Simulation summary

IrMn4W (space group F-43m, No. 216) by DFT-r2SCAN → shear elastic modulus 117 GPa, elastic modulus 291 GPa, Poisson's ratio σ 0.25, ρ 13 g/cm³, K 193 GPa, universal elastic anisotropy index 0.00
Fe2TlS3 (space group P21/m, No. 11) by DFT-r2SCAN → shear elastic modulus 9.2 GPa, elastic modulus 23.4 GPa, Poisson's ratio σ 0.28, ρ 4.94 g/cm³, K 13.4 GPa, universal elastic anisotropy index 4.2 [experiment: Fe2TlS3 (picotpaulite): density 5.23 g/cm³]
Ir2CoMo (space group Amm2, No. 38) by DFT-r2SCAN → shear elastic modulus 161 GPa, elastic modulus 412 GPa, Poisson's ratio σ 0.28, ρ 16.4 g/cm³, K 307 GPa, universal elastic anisotropy index 0.10
Hf2S3 (space group C2/m, No. 12) by DFT-r2SCAN → shear elastic modulus 55.2 GPa, elastic modulus 138 GPa, Poisson's ratio σ 0.25, ρ 7.61 g/cm³, K 91.0 GPa, universal elastic anisotropy index 0.68
Cu2IrMg3Y3 (space group P-62m, No. 189) by DFT-r2SCAN → shear elastic modulus 23.6 GPa, elastic modulus 63.6 GPa, Poisson's ratio σ 0.35, ρ 5.71 g/cm³, K 69.8 GPa, universal elastic anisotropy index 0.21
chromium trioxide (space group Pnma, No. 62) by r2SCAN+rVV10 → shear elastic modulus 14.0 GPa, elastic modulus 33.9 GPa, Poisson's ratio σ 0.21, ρ 3.06 g/cm³, K 17.6 GPa, universal elastic anisotropy index 1.2 [experiment: CrO3 (orthorhombic, Ama2): density 2.82 g/cm³ (X-ray)]
Sn2La4P (space group C2/m, No. 12) by DFT-r2SCAN → shear elastic modulus 29.0 GPa, elastic modulus 73.3 GPa, Poisson's ratio σ 0.26, ρ 6.13 g/cm³, K 48.6 GPa, universal elastic anisotropy index 0.79
ZnMgO2 (space group P3m1, No. 156) by DFT-r2SCAN → shear elastic modulus 40.8 GPa, elastic modulus 111 GPa, Poisson's ratio σ 0.36, ρ 4.73 g/cm³, K 135 GPa, universal elastic anisotropy index 1.6